DFT results

According to DFT (PBE), a sheet of InBiPI (remark: doubtful) has an ionization potential of 4.77 eV.

According to optB86b-vdW, a sheet of HfPt3Se8 (+0.8% biaxial strain in its plane) has an ionization potential of 5.45 eV.

At the PBE+SOC level, a sheet of PbS shows an ionization potential of 4.51 eV.

According to HSEsol, a sheet of HfSSe has an ionization potential of 6.25 eV.

According to PBE+D3(BJ), a sheet of InSe has an ionization potential of 6.00 eV.

At the DFT (PBEsol) level, a sheet of HgBr2 shows an ionization potential of 6.92 eV.

At the DFT-LDA level, a sheet of SnGeSeTe (+0.8% uniaxial strain in its plane, at right angles to a shortest lattice vector) (remark: doubtful) shows an ionization potential of 4.18 eV.

According to HSE03, a sheet of ZrSSe (remark: doubtful) has an ionization potential of 6.20 eV.

According to HSE06@PBE, a sheet of HfZrSiGeTe8 (-1% uniaxial strain along a shortest lattice vector) has an ionization potential of 4.92 eV.

At the hybrid DFT (HSE06) level, a sheet of Hf2TiS3Se3 (on the lattice of Hf2ZrS3Se3) shows an ionization potential of 6.30 eV.

At the DFT (PBE) level, a sheet of Sn3PbS2Se2 (remark: doubtful) shows an ionization potential of 4.29 eV.

According to hybrid DFT (HSE06), a sheet of CrSBr (+1.2% uniaxial strain in its plane, at right angles to a shortest lattice vector) has an ionization potential of 7.10 eV.

At the hybrid DFT (HSE06) level, a sheet of SnGaSbTe4 (remark: doubtful: the k-points may have missed a band edge, or a crossing of bands) shows an ionization potential of 4.50 eV.

At the rSCAN level, a sheet of GeTe shows an ionization potential of 4.39 eV.

At the DFT (PBEsol) level, a sheet of TiMo3S6Se2 (+1% biaxial strain in its plane) (remark: doubtful) shows an ionization potential of 5.86 eV.

According to rev-vdW-DF2, a sheet of BO2N (-0.5% uniaxial strain in its plane, at right angles to a shortest lattice vector) (remark: doubtful) has an ionization potential of 7.83 eV.